Simulation summary

| Compound | Space group | Method | Remark | net magnetization [μB/atom] |
|---|---|---|---|---|
| triclinic ScNbO3 | P1 | r²SCAN | - | 0.00 |
| trigonal Ti2TaC2 | P-3m1 | GGA-PBEsol | - | 0.00 |
| rhombohedral Ni3(AsO4)2 | R-3m | r2SCAN+U | - | 0.00 |
| monoclinic SiTeSe | P21/c | r2SCAN+rVV10 | - | 0.00 |
| tetragonal MoGa2Si | P4/mmm | r²SCAN | - | 0.00 |
| HgGeTe2 | R-3m | r2SCAN+rVV10 | - | 0.00 |
| orthorhombic Ni3Ga2Ge | Immm | r²SCAN | - | 0.00 |
| monoclinic LaAg3SnO5 | P2 | r2SCAN+rVV10 | - | 0.00 |
| tetragonal AlMo4N5 | I-4 | r²SCAN | - | 0.00 |
| monoclinic Cu2TiO5 | P21/m | r²SCAN | - | 0.00 |
| RuWO5 | Cc | r2SCAN+rVV10 | - | 0.00 |
| monoclinic Ag2ScSbO5 | C2 | r2SCAN+rVV10 | - | 0.00 |
| orthorhombic Sc2Au4ZnAl | Pmma | r²SCAN | - | 0.00 |
| orthorhombic VNiSi2 | Pnma | r²SCAN | - | 0.00 |
| monoclinic HoMnFeSiC | C2/m | r²SCAN | 4f moments left out | 0.00 |
| In3WN5 | I-42d | r²SCAN | - | 0.00 |
| GdBi3O6 | Cm | r2SCAN+rVV10 | the magnetic order is undecided | 0.00 |
| cubic Ti3MnZn2C | Fd-3m | r²SCAN | - | 0.31 |
| triclinic (O2)Te16O32F30 | P1 | HSE | the magnetic order is undecided | 0.01 |
| monoclinic IrZnGa | C2/c | r2SCAN+rVV10 | - | 0.00 |
| orthorhombic NiSi2 | Cmcm | r²SCAN | - | 0.00 |
| trigonal MgAuInS2 | P3m1 | r2SCAN+rVV10 | - | 0.00 |
| PdAl2O4 | P2/m | r2SCAN+rVV10 | - | 0.00 |
| rhombohedral Co8Sn | R-3 | r²SCAN | - | 1.67 |
| hexagonal Ba2NiSeO6 | P63mc | r2SCAN+U | - | 0.00 |
| tetragonal ZnCrTe2 | I-42d | r2SCAN+rVV10 | - | 1.00 |
| Mn4Rh2GaSi | P-4m2 | r²SCAN | - | 0.12 |
| tetragonal CrNi2Ir | I-4m2 | r²SCAN | - | 0.00 |
| orthorhombic HgBH3Te | Pnma | r2SCAN+rVV10 | - | 0.00 |
| AgSbTeS | Pnma | vdW-DF3-opt2 | - | 0.00 |
| CoBeSi | P4/nmm | r²SCAN | the magnetic order is undecided | 0.09 |
| orthorhombic Al2CO | Pmc21 | SCAN | - | 0.00 |